Calculated properties

PbSnSeTe [R3m], (11-20) surface, 8.7 Å film; revPBE; ionization potential (IP) 4.4 eV
ordered In0.5Ga0.5Se [P3m1], free-standing 2D crystal, 3-layer stack; HSE06+D3(BJ) (remark: doubtful); ionization potential (IP) 5.7 eV
MgScGaO4 [R3m], (11-20) surface plane, 8.2 Å slab; DFT (r2SCAN) (remark: doubtful: the cells may differ in a second way, such as a distortion that only some of them made, so their differences needn't come from the stated change); ionization potential (IP) 5.9 eV
ordered SnS0.5Se1.5 [C2/m], free-standing 2D crystal, 2-layer stack; rSCAN; ionization potential (IP) 6.3 eV
ordered In0.4Al0.6As [Imm2], (100) surface plane, 4.1 Å slab; DFT (LDA); ionization potential (IP) 5.5 eV
chalcopyrite cadmium tin arsenide, (110) surface plane, 8.6 Å slab; DFT (PBEsol); ionization potential (IP) 4.9 eV
BiSbTe3 [R3m], free-standing 2D crystal, 2-layer stack; PBE+D3(BJ) (remark: doubtful); ionization potential (IP) 4.8 eV
B3Sb2As [Imm2], (100) surface plane, 7.2 Å slab; SCAN; ionization potential (IP) 5.2 eV
Ga2S3 [R-3], (11-20) surface, 9.3 Å film; DFT (PBE) (remark: doubtful: the cells may differ in a second way, such as a distortion that only some of them made, so their differences needn't come from the stated change); ionization potential (IP) 6.3 eV
Na4SnS4 [P-421c], (001) surface, 3.5 Å film; WC; ionization potential (IP) 5.4 eV
Ga3Te2Se, free-standing 2D crystal; hybrid DFT (HSE06); ionization potential (IP) 5.6 eV
HfPt3S3Se5, free-standing 2D crystal; hybrid DFT (HSE06) (remark: doubtful); ionization potential (IP) 5.8 eV
Sc2O3 [R-3c], (0001) surface, 9.6 Å film; DFT (PBEsol); ionization potential (IP) 8.1 eV
In4GaP2As3 [R3m], (11-20) surface, 4.2 Å film; PBE+D3; ionization potential (IP) 5.2 eV
monoclinic gallium oxide, (100) surface plane, 18.2 Å slab; PBE+D4; ionization potential (IP) 7.0 eV
rock-salt lanthanum arsenide, (001) surface plane, 6.2 Å slab; DFT (r2SCAN); ionization potential (IP) 3.8 eV